Calculations on pyrite-type ZnF₂ with r2SCAN meta-GGA yield an energy of formation of -2.56 eV per atom. Experiment gives ZnF2 (P42/mnm) a formation enthalpy of -764.9 kJ/mol (298 K).
With GGA-PBEsol, we obtain for PtBe (space group P4/mmm) a resistivity at 300 K of 5.6 μΩ cm.
With r2SCAN, from the optical spectrum, we obtain for rhombohedral Li₁₅Cu₈Sn₆ (space group R3̄m, #166) a plasma energy of the free electrons of 4.69 eV.
With r2SCAN meta-GGA, we obtain for aragonite-type LaBO₃ a calculated least direct gap of 5.29 eV.
Calculations on triclinic SrPbZnI₆ (space group P1, #1) with r2SCAN+rVV10 yield a volume of 42.0 Å³ per atom.
With HSE06 hybrid DFT, we obtain for orthorhombic OsAsP (space group Pmn2₁, #31) a calculated least direct gap of 1.75 eV.
With r2SCAN+rVV10, we obtain for SrBi2S4 (space group R-3m) a density of 5.67 g/cm³, an energy above competing phases of 63 meV/atom and a cohesive energy of 3.75 eV/atom.
Calculations on tetragonal KMgAs (space group P4/nmm, #129) with r2SCAN+rVV10 with independent particles and r2SCAN+rVV10's gap, where absorption reaches 1 per μm (remark: by direct transitions alone, 0.10 eV above the indirect gap) yield a photon energy at which absorption reaches 1 per μm of 1.91 eV.